Compound, System, Theory, Remark, Result
H-passivated Si(110), "reaction BH3(g) + H* → BH2* + H2(g) (exchange with a surface group; the two bonds swap partners) at a surface Si atom, surface supercell of 1.25 nm²", rev-vdW-DF2//r2SCAN+rVV10, not checked against measurements; a higher saddle may lie on the way; no saddle was found, activation barrier from the adsorbed state 0.78 eV
"hydroxylated α-cristobalite SiO2(101) (4.9 OH/nm², single silanols)", "etch step (*O)2SiF2 + MeOH(g) → (*O)SiF2(OCH3) + *OH (MeOH breaking the Si-O back bond; once the site has reacted with 1 HF), in-plane cell area of 1.63 nm²", HSE06-D3(BJ)//r2SCAN+rVV10, r2SCAN+rVV10 missed its lab check on barriers; a higher saddle may lie on the way, energy barrier from the adsorbed reactants to the transition state 1.33 eV; saddle-point energy relative to the separated-reactant asymptote 0.54 eV; reverse barrier 0.57 eV